{"compound": "adsorbate-free Pt(111) surface", "system": "ordered monolayer of the phosphonic acid C12H11O3P (R-PO(OH)2 → RPO3H* + ½ H2, R = biphenyl-4-yl), 1-molecule cell, 3.75 molecules/nm²", "method": "optB88-vdW on rev-vdW-DF2 geometries", "remark": "not checked against measurements", "reaction energy per molecule relative to the uncoated surface and gas-phase molecules (negative = favorable) [eV]": -1.83}
{"compound": "adsorbate-free Ni(111) surface", "system": "ordered monolayer of the thiol C11H24S (R-SH → RS* + ½ H2, R = undecyl), 1-molecule cell, 3.85 molecules/nm²", "method": "BEEF-vdW on rev-vdW-DF2 geometries", "remark": "not checked against measurements", "reaction energy per molecule relative to the uncoated surface and gas-phase molecules (negative = favorable) [eV]": -1.90, "WF of the uncoated surface [eV]": 5.28}
{"compound": "clean monoclinic WO3(001)", "system": "ordered monolayer of the phosphonic acid C6H6F9O3P (R-PO(OH)2 → RPO3H* + H*, R = 1H,1H,2H,2H-perfluorohexyl, H* on a surface anion), 2-molecule cell, 3.69 molecules/nm²", "method": "optB88-vdW on rev-vdW-DF2 geometries", "remark": "not checked against measurements; protons moved, so the layer isn't quite the equation's product", "reaction energy per molecule relative to the uncoated surface and gas-phase molecules (negative = favorable) [eV]": -2.80}
{"compound": "clean rutile GeO2(110)", "system": "ordered monolayer of the thiol C4H10S (R-SH → RS* + H*, R = butyl, H* on a surface anion), 2-molecule cell, 3.74 molecules/nm²", "method": "BEEF-vdW on rev-vdW-DF2 geometries", "remark": "not checked against measurements; sensitive to the slab's thickness", "reaction energy per molecule relative to the uncoated surface and gas-phase molecules (negative = favorable) [eV]": -0.95}
{"compound": "bare GaN(10-10)", "system": "ordered monolayer of the thiol C11H24OS (R-SH → RS* + H*, R = 11-hydroxyundecyl, H* on a surface anion), 2.43 molecules per nm², 2 per cell", "method": "rev-vdW-DF2", "remark": "not checked against measurements", "reaction energy per molecule relative to the uncoated surface and gas-phase molecules (negative = favorable) [eV]": -3.56, "reaction energy per unit area relative to the uncoated surface and gas-phase molecules (negative = favorable) [eV/nm²]": -8.7}
{"compound": "bare rutile TiO2(110)", "system": "ordered monolayer of the thiol C10H5F17S (R-SH → RS* + H*, R = 1H,1H,2H,2H-perfluorodecyl, H* on a surface anion), 3.49 molecules per nm², 2 per cell", "method": "BEEF-vdW on rev-vdW-DF2 geometries", "remark": "not checked against measurements; sensitive to the slab's thickness; protons moved, so the layer isn't quite the equation's product", "reaction energy per molecule relative to the uncoated surface and gas-phase molecules (negative = favorable) [eV]": -1.35}
{"compound": "bare (10-10) surface of AlN", "system": "ordered monolayer of the phosphonic acid C2H7O3P (R-PO(OH)2 → RPO3H* + H*, R = ethyl, H* on a surface anion), 2-molecule cell, 4.32 molecules/nm²", "method": "r2SCAN+rVV10 on rev-vdW-DF2 geometries", "remark": "not checked against measurements; protons moved, so the layer isn't quite the equation's product; the molecules pull a cation off the surface, and may etch it", "reaction energy per molecule relative to the uncoated surface and gas-phase molecules (negative = favorable) [eV]": -6.17}
{"compound": "bare (100) surface of ZrN", "system": "ordered monolayer of the thiol C6H6S (R-SH → RS* + ½ H2, R = phenyl), 2-molecule cell, 4.77 molecules/nm²", "method": "BEEF-vdW on rev-vdW-DF2 geometries", "remark": "not checked against measurements", "reaction energy per molecule relative to the uncoated surface and gas-phase molecules (negative = favorable) [eV]": -1.62, "WF of the uncoated surface [eV]": 2.73}